Simulation summary

La<sub>6</sub>YBiO<sub>12</sub> in R-3, rhombohedral by r²SCAN+rVV10 => formation energy from the elements -3.4 eV/atom
Lu5Se6S2 in P4332 by r²SCAN+rVV10 => formation energy from the elements -2.0 eV/atom
Ta<sub>2</sub>Te<sub>2</sub>O<sub>11</sub> in P-1, triclinic, neutral O vacancy by r2SCAN meta-GGA => total magnetic moment change ΔM upon vacancy formation 0.00 μB
CaIn2Te2Se2 in R-3m by HSE06+D3 => net magnetic moment μ 0.0 μB per atom